[LAK on r2SCAN geometries] amorphous In-Ga-Zn oxide (In:Ga:Zn = 5:1:6), In atom (bonded to 5 O; to 6 O without the defect; 2.26 Å from the defect) at an O vacancy (charge +2; the missing O was bonded to 1 In and 3 Zn; nearest metals Zn at 2.0 Å, In at 2.3 Å, Zn at 2.4 Å, Zn at 2.5 Å and In at 3.6 Å) (remark: such values missed their lab check, which had only other elements; a learned potential made the glass): C_Q(¹¹⁵In) = 218 MHz
[DFT (r2SCAN)] amorphous In-Ga-Zn-O (In:Ga:Zn = 3:1:2), In atom (bonded to 5 O at 2.12 to 2.34 Å), pristine, quenched model 7 (remark: such values missed their lab check, which had only other elements; a learned potential made the glass): C_Q(¹¹⁵In) = 126 MHz, EFG asymmetry parameter η = 0.78
[HSE06 on r2SCAN geometries] a-InGaZnO4 cooled at a rate of 3 × 10¹² K/s, In atom (bonded to 6 O at 2.05 to 2.43 Å) (the higher in coupling of 2 such), pristine, quenched model 4 (remark: such values missed their lab check, which had only other elements; a learned potential made the glass): C_Q(¹¹⁵In) = 320 MHz
[DFT (r2SCAN)] amorphous In-Ga-Zn-O (In:Ga:Zn = 2:1:1), In atom (bonded to 6 O at 2.10 to 2.37 Å), pristine, quenched model 5 (remark: such values missed their lab check, which had only other elements; a learned potential made the glass): C_Q(¹¹⁵In) = -225 MHz, EFG asymmetry parameter η = 0.63
[r2SCAN with semicore states] amorphous In-Zn oxide (In:Zn = 1:3), In atom (bonded to 5 O at 2.08 to 2.33 Å), defect-free, quenched sample 3 (remark: such values missed their lab check, which had only other elements; a learned potential made the glass): C_Q(¹¹⁵In) = -293 MHz
[HSE06 on r2SCAN geometries] In2O3 (amorphous), In atom (neighbours O at 2.09, 2.12, 2.14, 2.17 and 2.20 Å; nearest metal In at 3.09 Å; 2.15 Å from the defect) at an O vacancy (charge +2; the missing O was bonded to 3 In; nearest metals In at 2.2 Å, In at 2.6 Å, In at 2.7 Å, In at 3.4 Å and In at 3.7 Å) (remark: such values missed their lab check, which had only other elements; a learned potential made the glass; includes a lasting rearrangement of the glass): C_Q(¹¹⁵In) = 323 MHz, EFG asymmetry parameter η = 0.55
[HSE06 on r2SCAN geometries] amorphous In-Ga-Zn-O (In:Ga:Zn = 1:1:2), In atom (with a share of the trapped electrons; neighbours O at 2.09, 2.12 and 2.28 Å; nearest metal Zn at 2.53 Å; 2.9 Å from the defect) at interstitial H (charge -1; as a hydroxyl; nearest metals Zn at 2.6 Å, Zn at 2.6 Å, Ga at 2.6 Å, Ga at 2.6 Å and In at 2.9 Å) (remark: such values missed their lab check, which had only other elements; a learned potential made the glass; metals trap two of the electrons, and in HSE06 such forms are almost never as stable as charge +1; includes a lasting rearrangement of the glass): C_Q(¹¹⁵In) = -418 MHz, EFG asymmetry parameter η = 0.83
[HSE06 on r2SCAN geometries] a-InZnO (In:Zn = 5:1), In atom (bonded to 6 O; 2.88 Å from the defect) at interstitial H (charge -1; as a hydroxyl; nearest metals In at 2.7 Å, In at 2.8 Å, In at 2.8 Å, In at 2.8 Å and In at 2.9 Å) (remark: such values missed their lab check, which had only other elements; a learned potential made the glass; metals trap two of the electrons, and in HSE06 such forms are almost never as stable as charge +1; includes a lasting rearrangement of the glass): C_Q(¹¹⁵In) = 304 MHz
[LAK on r2SCAN geometries] amorphous In-Ga-Zn-O (In:Ga:Zn = 3:2:1), In atom (bonded to 6 O at 2.09 to 2.26 Å), pristine, quenched model 1 (remark: such values missed their lab check, which had only other elements; a learned potential made the glass): C_Q(¹¹⁵In) = -158 MHz
[LAK on r2SCAN geometries] amorphous In-Ga oxide (In:Ga = 3:1), In atom (bonded to 5 O at 2.03 to 2.25 Å), defect-free, quenched sample 3 (remark: such values missed their lab check, which had only other elements; a learned potential made the glass): C_Q(¹¹⁵In) = 377 MHz
[DFT (r2SCAN)] amorphous In-Ga-Zn-O (In:Ga:Zn = 5:1:3), In atom (with a share of the trapped electrons; neighbours O at 2.10, 2.17, 2.18, 2.41 and 2.41 Å; nearest metal In at 3.04 Å; 2.58 Å from the defect) at an O vacancy holding one H (charge -1; as H on metal; the missing O was bonded to 3 In and 1 Zn; nearest metals In at 1.7 Å, Zn at 2.1 Å, In at 2.5 Å, In at 2.6 Å and In at 3.4 Å) (remark: such values missed their lab check, which had only other elements; a learned potential made the glass; it may ionize in a larger cell; metals trap two of the electrons, and in HSE06 such forms are almost never as stable as charge +1): C_Q(¹¹⁵In) = -193 MHz, EFG asymmetry parameter η = 0.70
[DFT (r2SCAN)] amorphous In-Ga-Zn-O (In:Ga:Zn = 3:1:1), In atom (bonded to 5 O at 2.07 to 2.26 Å), pristine, quenched model 2 (remark: such values missed their lab check, which had only other elements; a learned potential made the glass): C_Q(¹¹⁵In) = -154 MHz, EFG asymmetry parameter η = 0.66